First-principles data

ωB97X-D3(BJ) predicts that gaseous Li(dmae) (name: (2-dimethylaminoethoxo)lithium) has a Hirshfeld charge on the Li atom of 0.45 e and a Hirshfeld charge on the 2-dimethylaminoethoxo ligand of -0.45 e.
ωB97X-D3(BJ) predicts that gaseous LiMe (name: methyllithium) has a Hirshfeld charge on the Li atom of 0.56 e and a Hirshfeld charge on the methyl ligand of -0.56 e.
ωB97X-D3(BJ) predicts that gaseous Li(allyl) (name: (allyl)lithium) has a Hirshfeld charge on the Li atom of 0.49 e and a Hirshfeld charge on the allyl ligand of -0.49 e.
ωB97X-D3(BJ) predicts that gaseous Li(dmae)⁺ (doublet, cation of: (2-dimethylaminoethoxo)lithium) has a Hirshfeld charge on the Li atom of 0.57 e, a Hirshfeld charge on the 2-dimethylaminoethoxo ligand of 0.42 e, a Hirshfeld spin population on the Li atom of 0.01 and a Hirshfeld spin population on the 2-dimethylaminoethoxo ligand of 0.99.
ωB97X-D3(BJ) gives gaseous Li(OAc)⁻ (doublet, anion of: (acetato)lithium) (remark: more diffuse functions might bind the anion more) a Hirshfeld charge on the Li atom of -0.34 e, a Hirshfeld charge on the acetato ligand of -0.66 e, a Hirshfeld spin population on the Li atom of 0.96 and a Hirshfeld spin population on the acetato ligand of 0.03.
ωB97X-D3(BJ) gives gaseous Li(O2CH) (name: (formato)lithium) a Hirshfeld charge on the Li atom of 0.60 e and a Hirshfeld charge on the formato ligand of -0.60 e.